Simulation summary

Formula  Symmetry  Theory  Result
GdIrSi  Pnma  DFT-r2SCAN  rigidity modulus 67 GPa; Young's modulus E 174 GPa
VCr2Si  Fm-3m  DFT-r2SCAN  density 6.15 g/cm³; signed distance to the hull of all other phases (positive above) -28 meV per atom; E_coh per atom 4.42 eV per atom; DOS at EF 0.10 per eV per atom
Ni8Pd4Te5  I4/m  DFT-r2SCAN  V/N 16 Å³/atom
AgCu3S5  R3m  r2SCAN+rVV10  density 4.74 g/cm³; signed distance to the hull of all other phases (positive above) 43 meV per atom; E_coh per atom 3.62 eV per atom; DOS at EF 0.35 per eV per atom
Mn3Ge2Sb  P-6m2  DFT-r2SCAN  ΔEf 0.0 eV per atom
GeHfPd  P-62m  DFT-r2SCAN  V/N 17 Å³/atom
FeAsO4  Pc  DFT-PBE  net spin moment 0.0 μB per atom
Sr3AsN  Pnma  DFT-r2SCAN  density 4.43 g/cm³; signed distance to the hull of all other phases (positive above) -86 meV per atom; E_coh per atom 3.71 eV per atom